DFT results

Q: What does r2SCAN give for θ-CuAl2 symmetric tilt grain boundary (112)[1-10] with substitutional Co on Cu sites (1.21 solute atoms per nm²) (remark: not checked against measurements; may include another fault beside the boundary; a lower structure may exist)?
A: The segregation energy from the same sort of site in bulk CuAl2 (negative if bound) at the most stable site is -0.54 eV.